Calculated properties

crystal & space group & system & theory & remark & result \\
\hline
Ga4Al2AsSb5 & C2 & (100) surface, 19.2 Å film & HSE12s & - & theoretical minimum direct band gap 1.115 eV \\
thortveitite (Sc$_2$Si$_2$O$_7$) & - & Ti atom occupying a Si lattice site, 1-in-8 replacement & HSE & - & ΔE$_{sub}$ -0.46 eV \\
monoclinic LaRhSb$_2$ & C2/m & neutral La vacancy, supercell of 32 atoms & r²SCAN & - & average outward displacement of the defect's nearest neighbors -0.045 Å; largest atomic shift in the host crystal 0.104 Å \\
hexagonal BaHfAs$_2$ & P6$_3$/mmc & - & DFT-LDA & doubtful: it includes the strain energy of another functional's geometry & formation enthalpy -1.08 eV/atom \\